Simulation summary

PBEsol gives Mn_Si in diamond cubic elemental silicon (neutral charge state, spin magnetic moment 3 μ_B) (remark: rough, as its electronic state depends on the k-points; rough, as an atom is too loosely held to be harmonic) a stretching force constant between manganese and each of its 3 nearest silicon atoms of 6.7 eV/Å² and a bond-stretching force constant k between Mn and its 4th closest Si atom of 7.3 eV/Å².